Sc3K3Se2STe3 in Cm; HSE06 hybrid DFT (remark: doubtful: it includes the strain energy of another functional's geometry); mixing enthalpy with respect to R3m KScSeTe and R3m KScSTe: 0.594 meV/atom